RuBaO3 (P6_3mc, No. 186), -1.5% equibiaxial strain in (10-10) / r2SCAN / cell parameter along the c axis: 4.999 Å / ρ: 6.684 g/cm3 / ⟨dNN⟩: 2.161 Å / min. O–1NN distance: 1.989 Å / longest O bond length in the first coordination shell: 2.006 Å / strain perpendicular to the (10-10) plane: 0.823 %
rock-salt NaCl (Fm-3m), +2.25% biaxial strain in the (110) plane / HSE06@PBE / computed electronic band gap: 6.3 eV [lab value: unstrained NaCl (NaCl type, Fm-3m): band gap 8.5 eV]
Pt2NdSiGe (I4mm, No. 107), +1.2% shear, axes [001] and [100] / PBEsol / spin polarization around the Fermi energy: 49.99 % / maximum local spin moment: 3.036 μ_B / strain energy per atom: 0.333 meV per atom / τ: 0.627 GPa
Zr4V5 (I4/mmm), spins alternating (001) planes / PBEsol / net magnetic moment μ: 0.0 μB/atom